Computed values

| crystal | space group | functional | V/N [Å^3/atom] |
|---|---|---|---|
| Zr2WGe6 | C222 | LDA | 16.3 |
| NiAgPd3Al | P-6m2 | PBEsol | 14.2 |